DFT results

intermetallic HfTaW4 in #65
functional: PBEsol
formation energy from the elements: -0.05 eV atom⁻¹

Sn3Si6C in #8
functional: PET-MAD-S 1.6 (machine-learned potential)
formation energy from the elements: 0.28 eV atom⁻¹

BaAgCl6 in R-3m
functional: PET-MAD-S 1.6 (machine-learned potential)
formation energy from the elements: -1.23 eV atom⁻¹

lithium sulfide LiS8 in #2, at 3 GPa
functional: r2SCAN+D3(BJ)
volume: 18.9 Å^3/atom

sodium lithium strontium phosphide Na2Li2SrP2 in #166
functional: r²SCAN
remark: without LO-TO splitting
highest optical phonon frequency at Γ: 381 1/cm

yttrium palladium germanide YPd2Ge2 in #139, +1% uniaxial strain along [100], other dimensions held
functional: TPSS
density of electronic states g(E) within roughly 0.2 eV on either side of the Fermi level: 0.509 states/eV per atom

magnesium cadmium sulfide Mg2Cd3S5 in #166, +2% biaxial strain in the (10-10) plane
functional: HSE06
calculated energy gap: 1.86 eV

Ti2CN in #58
functional: r2SCAN+SOC
volume: 9.9 Å^3/atom

NbIr2Cu in P4/mmm
functional: LDA
volume: 13.9 Å^3/atom

calcium gallium germanide Ca2Ga3Ge in #8
functional: PBEsol
incompressibility: 55 GPa

CsCl-type KH, +2.4% biaxial strain in the (001) plane, other dimensions held
functional: PBEsol
remark: without LO-TO splitting
highest optical phonon frequency at Γ: 387 1/cm

intermetallic Sc3RuLiAg in #139
functional: HSE06
density of electronic states g(E) within roughly 0.4 eV on either side of the Fermi level: 0.569 states/eV per atom
shear modulus (VRH average): 36.37 GPa
VRH-averaged elastic modulus E: 93.72 GPa
Γ-point frequency of the computational cell's topmost phonon branch: 375.0 1/cm
ΔE_mix vs. P4/mmm Sc3RuAg2 and P4/mmm Sc3RuLi2: -23.39 meV/atom
Poisson's ratio (Hill): 0.288

strontium titanium lead oxide Sr2TiPbO6 in #225
functional: r²SCAN
remark: without LO-TO splitting
highest optical phonon frequency at Γ: 807 1/cm

Ca2O2BrCl in C2/m
functional: HSE06+D3(BJ)
calculated energy gap: 5.23 eV

hafnium zirconium tungsten nitride HfZr3W4N4 in #107
functional: r2SCAN+SOC
formation energy from the elements: -1.21 eV atom⁻¹

vanadium nitride V3N2 in #167
functional: HSE06
lowest optical phonon frequency at Γ (imaginary shown as negative): 203.9 1/cm

TlCdSbCl6 in #149
functional: GW (G0W0 from PBEsol)
calculated energy gap: 4.51 eV

calcium niobium oxide CaNb2O6 in #12
functional: r²SCAN
electron band mass: 1.22 m_0

magnesium zinc oxide Mg2Zn3O5 in #119, at 6 GPa
functional: PET-OMAD-S+D3(BJ) (machine-learned potential)
volume: 11.2 Å^3/atom

aluminum platinum gallium silicide Al4Pt2GaSi in #187
functional: HSE06
formation energy from the elements: -0.41 eV atom⁻¹

barium platinum oxide BaPtO3 in #63
functional: PET-OMAD-S (machine-learned potential)
volume: 13.5 Å^3/atom

barium hafnium zirconium oxide Ba2HfZrO6 in #225, -3% biaxial strain in the (001) plane, other dimensions held
functional: r²SCAN
remark: without LO-TO splitting
highest optical phonon frequency at Γ: 902 1/cm

intermetallic Nb3Mo in #63
functional: r²SCAN
room-temperature resistivity: 14.7 μΩ-cm

CdZn3Se2Te2 in #6, -3.6% biaxial strain in the (010) plane
functional: PET-MAD-S 1.6 (machine-learned potential)
volume: 25.9 Å^3/atom

MgZnSe2 in P-4m2, +1.5% biaxial strain in the (001) plane
functional: WC
volume: 25.2 Å^3/atom

Ga2AlP2Sb in #119, at 4.5 GPa
functional: HSE06
calculated minimum direct band gap: 1.378 eV

rubidium silver titanium fluoride RbAgTiF6 in #149
functional: HSE06
volume: 19.5 Å^3/atom

As4Se4IBr3 in #8
functional: HSE06+D3(BJ)
orientationally averaged effective hole mass (harmonic average): 1.043 m_0
shear modulus (VRH average): 11.88 GPa
VRH-averaged elastic modulus E: 30.71 GPa
Γ-point frequency of the computational cell's topmost phonon branch: 270.7 1/cm
ΔE_mix vs. P21/m AsSeBr and P21/m AsSeI: 1.133 meV/atom
Poisson's ratio (Hill): 0.293

B4N3P in #8
functional: PET-MAD-S 1.6 (machine-learned potential)
remark: without LO-TO splitting
highest optical phonon frequency at Γ: 1104 1/cm

Cd3Hg2S4Te in #44
functional: PET-MAD-S 1.6 (machine-learned potential)
volume: 27.4 Å^3/atom

GeGa2O4 in Ama2
functional: r²SCAN
electron band mass: 1.04 m_0

intermetallic AuSn2 in #140
functional: PBEsol
remark: without LO-TO splitting
highest optical phonon frequency at Γ: 139 1/cm